First-principles data

1. the fifth transition state in the aqueous cleavage of the Si-O bond of Si(OH)3-OGa(OH)2(H2O) (a cluster model of a silicate of Ga) by HF with H3O⁺, 3 further explicit waters, etchant at 1 mol/L, its parts already together, associative path; at this point: Si-O breaks: B3LYP-D4/C-PCM Si-O distance (bond to the leaving group) 2.305 Å, magnitude of the imaginary frequency 134 cm-1
2. Si (silicon), complex of a germanium substitutional and a vacancy, total magnetic moment 0 μB for q = 0 and 1 μB for q = -1, metastable configuration at q = -1: DFT-r2SCAN (remark: the spin is unsure; this method missed its lab check) transition level above valence band (0/-1) 0.52 eV, transition level below conduction band (0/-1) 0.25 eV